Al8Cu3Ru [Pm-3m], Si_{Al} defect, 1 in 32 by HSE12s => mean density of states in a window of roughly ±0.4 eV centred on EF 0.322 states/eV per atom
PtCo2V [P4/mmm], Va_{Co}^{×} defect, 32-atom cell by r²SCAN+rVV10 (remark: doubtful) => mean density of states in a window of roughly ±0.4 eV centred on EF 0.720 states/eV per atom, spin polarization around the Fermi energy -74.25 %, net spin magnetic moment per cell 6.098 Bohr magnetons, largest atomic spin magnetic moment 1.672 Bohr magnetons